Simulation summary

Within r²SCAN, hexagonal SrAuP (P6_3/mmc) is found to have a total magnetic moment per atom of 0.00 μB per atom. triclinic LaFeSbO6 (P1) was studied in r²SCAN, where its total magnetic moment per atom equals 0.00 μB per atom. Within r²SCAN, orthorhombic ordered CaGe0.5Si0.5N2 (Pbca) is found to have a total magnetic moment per atom of 0.00 μB per atom. Within GGA-PBE, orthorhombic K2CuNbSe4 (Fddd) is found to have a total magnetic moment per atom of 0.00 μB per atom. monoclinic As4S (C2/c) was studied in r²SCAN, where its total magnetic moment per atom equals 0.00 μB per atom. monoclinic BiTeClO2(TeO3) (Cm) was studied in r2SCAN+rVV10, where its total magnetic moment per atom equals 0.00 μB per atom. orthorhombic EuBiSb (Cmcm) was studied in r2SCAN+rVV10, where its total magnetic moment per atom equals 0.00 μB per atom. Within r2SCAN+rVV10, monoclinic ordered GeTe0.25Se0.75 (Pm) is found to have a total magnetic moment per atom of 0.00 μB per atom. Within r2SCAN+rVV10, orthorhombic PaOF3 (Cmmm) is found to have a total magnetic moment per atom of 0.00 μB per atom. Within r²SCAN, orthorhombic ZnB2O4 (zinc metaborate) (Pna2_1) is found to have a total magnetic moment per atom of 0.00 μB per atom. Within GGA-PBE, tetragonal CsTl4F5 (P4/n) is found to have a total magnetic moment per atom of 0.00 μB per atom. Within r²SCAN, orthorhombic BaPd4Ag (Cmmm) is found to have a total magnetic moment per atom of 0.00 μB per atom. tetragonal LiAlSi2O6 (I-4) was studied in r²SCAN, where its total magnetic moment per atom equals 0.00 μB per atom. monoclinic TlCa2AsTe4 (Cm) was studied in r²SCAN, where its total magnetic moment per atom equals 0.00 μB per atom. trigonal LiVCl3 (P-31m) was studied in r2SCAN+U+rVV10, where its total magnetic moment per atom equals 0.00 μB per atom. Within r2SCAN+rVV10, tetragonal Cs2TlI7 (I4/mmm) is found to have a total magnetic moment per atom of 0.00 μB per atom. W4Co3 (P6/mmm) was studied in r²SCAN, where its total magnetic moment per atom equals 0.00 μB per atom. tetragonal RuPdPt7Pb (I4/mmm) was studied in r²SCAN, where its total magnetic moment per atom equals 0.00 μB per atom. Within HSEsol, rhombohedral CsICl2 (cesium dichloroiodate) (R-3m) is found to have a total magnetic moment per atom of 0.00 μB per atom. Within r2SCAN+rVV10, cubic CsRhCl3 (Pm-3m) is found to have a total magnetic moment per atom of 0.00 μB per atom. Within r2SCAN+rVV10, monoclinic Cs2LiAg3Cl6 (C2) is found to have a total magnetic moment per atom of 0.00 μB per atom. tetragonal CuZnAl4Sb5 (I-4) was studied in r²SCAN, where its total magnetic moment per atom equals 0.00 μB per atom. Within r²SCAN, cubic KNb3O8 (potassium triniobate) (Pm-3m) is found to have a total magnetic moment per atom of 0.00 μB per atom. Bi2O2S (Pnnm) was studied in GGA-PBE, where its total magnetic moment per atom equals 0.00 μB per atom.